Computed values

compound & space group & system & method & computed band-gap energy [eV] & experiment \\
\hline
(311) fluorite CaF2 surface & - & d_slab = 6.5 Å & LDA & 6.11 & bulk CaF2 (fluorite, Fm-3m): band gap 12.11 eV (298 K) \\
NbRhNi & Amm2 & - & HSEsol & 0.00 & - \\